Calculated properties

According to PBEsol, the (010) facet of monoclinic Na2 S3 Zn2 [P2₁/c, No. 14] (film 3.5 angstroms in thickness) has a mean NN distance of 2.333 Å, a slab thickness d between the centres of the outermost atoms of 2.072 Å and a shortest nearest-neighbor distance of 2.174 Å.
At the PBEsol level, the (110) facet of B2 TiZn (film 6.6 angstroms in thickness) shows a mean NN distance of 2.659 Å, a slab thickness d between the centres of the outermost atoms of 4.491 Å and a shortest nearest-neighbor distance of 2.633 Å.
According to PBEsol, the (100) facet of orthorhombic Ga2 In1 N3 [Cmc2₁, No. 36] (film 5.0 angstroms in thickness) has a mean NN distance of 1.903 Å, a slab thickness d between the centres of the outermost atoms of 3.561 Å and a shortest nearest-neighbor distance of 1.837 Å.
At the PBEsol level, the (101̄0) facet of NiAs-type titanium monosulfide (film 11.1 angstroms in thickness) shows a mean NN distance of 2.395 Å, a slab thickness d between the centres of the outermost atoms of 10.29 Å and a shortest nearest-neighbor distance of 2.321 Å.
According to PBEsol, the (110) facet of MgAgAs-type LuNiSb (film 8.7 angstroms in thickness) has a mean NN distance of 2.580 Å, a slab thickness d between the centres of the outermost atoms of 6.774 Å and a shortest nearest-neighbor distance of 2.504 Å.
At the PBE level, the (110) surface of Li2O [Fm-3m] (11.5 Å film) shows a mean NN distance of 1.967 Å, a slab thickness d between the centres of the outermost atoms of 9.757 Å and a shortest nearest-neighbor distance of 1.927 Å.
According to PBE, the (112̄0) facet of rhombohedral Al2 Ga3 P5 [R3m, No. 160] (film 3.9 angstroms in thickness) has a mean NN distance of 2.304 Å, a slab thickness d between the centres of the outermost atoms of 2.338 Å and a shortest nearest-neighbor distance of 2.299 Å.
At the PBEsol level, the (112̄0) facet of trigonal Mg1 O4 Zn3 [P3m1, No. 156] (film 6.5 angstroms in thickness) shows a mean NN distance of 1.904 Å, a slab thickness d between the centres of the outermost atoms of 4.950 Å and a shortest nearest-neighbor distance of 1.855 Å.
According to PBE, the (112̄0) facet of hexagonal Ca1 Cu1 P1 [P6₃/mmc, No. 194] (film 8.1 angstroms in thickness) has a mean NN distance of 2.471 Å, a slab thickness d between the centres of the outermost atoms of 6.064 Å and a shortest nearest-neighbor distance of 2.238 Å.
At the rev-vdW-DF2 level, a 2D form of orthorhombic O4 Pd1 W1 [Cmmm, No. 65] (number of layers: 1) shows a mean NN distance of 1.949 Å, a geometric thickness (center to center of the outermost atoms) of 2.503 Å, a lattice parameter a of 2.976 Å and a lattice parameter b of 6.537 Å.
At the PBE level, the (010) facet of orthorhombic Ga1 In1 N2 [Pmc2₁, No. 26] (film 11.8 angstroms in thickness) shows a mean NN distance of 2.003 Å, a slab thickness d between the centres of the outermost atoms of 9.690 Å and a shortest nearest-neighbor distance of 1.956 Å.
At the PBE level, the (112̄0) facet of hexagonal lithium arsenide (Li₃As) [P6/mmm, No. 191] (film 11.3 angstroms in thickness) shows a mean NN distance of 2.467 Å, a slab thickness d between the centres of the outermost atoms of 9.223 Å and a shortest nearest-neighbor distance of 2.401 Å.
According to r2SCAN, the (100) facet of tetragonal Ge1 La1 O8 Si1 Ta1 [I4̄m2, No. 119] (film 3.5 angstroms in thickness) has a mean NN distance of 1.765 Å, a slab thickness d between the centres of the outermost atoms of 2.769 Å and a shortest nearest-neighbor distance of 1.589 Å.
At the PBEsol level, the (101̄0) facet of delta-AuSn [P6₃/mmc, No. 194] (film 18.8 angstroms in thickness) shows a mean NN distance of 2.795 Å, a slab thickness d between the centres of the outermost atoms of 17.18 Å and a shortest nearest-neighbor distance of 2.747 Å.
At the PBEsol level, the (101) facet of bct indium (film 13.5 angstroms in thickness) shows a mean NN distance of 3.262 Å and a slab thickness d between the centres of the outermost atoms of 10.71 Å.
According to PBE, the (110) facet of tetragonal Al1 Nb1 Ru2 [P4/mmm, No. 123] (film 6.6 angstroms in thickness) has a mean NN distance of 2.611 Å, a slab thickness d between the centres of the outermost atoms of 4.583 Å and a shortest nearest-neighbor distance of 2.531 Å.
At the PBEsol level, a thin film exposing the (110) face of indium antimonide (InSb) (approx. thickness 9 Å, N instead of the outermost Sb) shows a mean NN distance of 2.369 Å, a geometric thickness (center to center of the outermost atoms) of 5.327 Å and a distance from a substituted site to the nearest host atom in the film of 2.121 Å.
At the PBE level, the (101̄0) facet of rhombohedral iron palladium (FePd) [R3̄m, No. 166] (film 5.5 angstroms in thickness) shows a mean NN distance of 2.533 Å, a slab thickness d between the centres of the outermost atoms of 4.739 Å and a shortest nearest-neighbor distance of 2.466 Å.
According to PBE, the (111) surface of L12 Pt3Mn [Pm-3m] (6.8 Å film) has a mean NN distance of 2.750 Å, a slab thickness d between the centres of the outermost atoms of 4.632 Å and a shortest nearest-neighbor distance of 2.729 Å.
According to PBE, the (100) surface of NaFeAs [P4/nmm] (5.9 Å film) has a mean NN distance of 2.568 Å, a slab thickness d between the centres of the outermost atoms of 4.710 Å and a shortest nearest-neighbor distance of 2.312 Å.
According to r2SCAN, the (001) surface of Sr2PdO3 [Immm] (19.1 Å film) has a mean NN distance of 2.184 Å, a slab thickness d between the centres of the outermost atoms of 16.92 Å and a shortest nearest-neighbor distance of 2.003 Å.
At the PBEsol level, the (112̄0) facet of rhombohedral Mo6 W1 [R3̄, No. 148] (film 5.9 angstroms in thickness) shows a mean NN distance of 2.584 Å, a slab thickness d between the centres of the outermost atoms of 4.737 Å and a shortest nearest-neighbor distance of 2.571 Å.
At the PBEsol level, the (112̄0) facet of rhombohedral Al1 Ga1 N2 [R3̄m, No. 166] (film 5.9 angstroms in thickness) shows a mean NN distance of 1.924 Å, a slab thickness d between the centres of the outermost atoms of 4.298 Å and a shortest nearest-neighbor distance of 1.900 Å.
According to PBEsol, the (100) facet of rutile chromium dioxide (film 4.4 angstroms in thickness) has a mean NN distance of 1.780 Å, a slab thickness d between the centres of the outermost atoms of 3.867 Å and a shortest nearest-neighbor distance of 1.775 Å.
At the PBE level, a (100) film of YScN2 (about 8 Å thick ({110} on the underlying cubic axes), with In for the outermost Y) shows a mean NN distance of 2.182 Å, a geometric thickness (center to center of the outermost atoms) of 6.595 Å and a distance from a substituted site to the nearest host atom in the film of 2.170 Å.
At the PBEsol level, the (010) facet of monoclinic C1 N1 Ti2 [C2/m, No. 12] (film 6.0 angstroms in thickness) shows a mean NN distance of 1.999 Å, a slab thickness d between the centres of the outermost atoms of 4.557 Å and a shortest nearest-neighbor distance of 1.947 Å.
At the PBE+D3(BJ) level, a sheet of WMoTe4 [Pmn21] (2 layers) shows a mean NN distance of 2.740 Å, a geometric thickness (center to center of the outermost atoms) of 10.98 Å and a mean spacing of neighbouring layers of 6.823 Å.
According to PBEsol, the (100) facet of monoclinic Al1 Ga1 Ni4 Re2 [C2/m, No. 12] (film 3.5 angstroms in thickness) has a mean NN distance of 2.367 Å, a slab thickness d between the centres of the outermost atoms of 3.131 Å and a shortest nearest-neighbor distance of 2.318 Å.
At the PBE level, the (112̄0) facet of rhombohedral calcium cyanamide (CaCN₂) [R3̄m, No. 166] (film 9.3 angstroms in thickness) shows a mean NN distance of 1.528 Å, a slab thickness d between the centres of the outermost atoms of 7.308 Å and a shortest nearest-neighbor distance of 1.233 Å.
At the PBE level, the (010) facet of monoclinic Cd3 Hg1 S2 Se2 [Cm, No. 8] (film 8.6 angstroms in thickness) shows a mean NN distance of 2.555 Å, a slab thickness d between the centres of the outermost atoms of 7.030 Å and a shortest nearest-neighbor distance of 2.478 Å.
According to r2SCAN+D3(BJ), a 2D form of 2H-WSSe (3 layers thick) has a mean NN distance of 2.450 Å, a geometric thickness (center to center of the outermost atoms) of 16.01 Å and a mean spacing of neighbouring layers of 6.390 Å.
According to PBEsol, the (100) facet of monoclinic zinc metasilicate (ZnSiO₃) [C2/m, No. 12] (film 17.6 angstroms in thickness) has a mean NN distance of 1.800 Å, a slab thickness d between the centres of the outermost atoms of 16.99 Å and a shortest nearest-neighbor distance of 1.652 Å.